Mg<sub>2</sub>ScCu (#139) by PET-OMat-S (machine-learned potential) -> volume 19.7 Å³ per atom
Hf<sub>2</sub>TiGe<sub>2</sub> (#127) by vdW-DF3-opt1 -> density of states within about 0.4 eV of the Fermi level 0.788 states/eV per atom